CrP2N5 in P-1
functional: HSE06+D3
calculated least direct gap: 3.24 eV
density: 2.99 g/cm³

monoclinic TlBiO4 in P21/c, No. 14
functional: r²SCAN
volume: 13.8 Å³/atom

Ir4B in Pmmn
functional: r²SCAN
formation energy: -0.05 eV/atom

orthorhombic K3AsTeS3 in Pnma, No. 62, start: r²SCAN
functional: GW (G0W0@r2SCAN)
calculated band gap: 3.75 eV